{"compound": "SrPbSe2", "space_group": "R-3m, #166", "method": "PET-OMAD-S (machine-learned potential)", "volume per atom [Å^3/atom]": 29.3}
{"compound": "WHf3O8", "space_group": "P2/m", "method": "DFT (PBEsol)", "density of states within about 0.4 eV of the Fermi energy [states/eV per atom]": 0.404}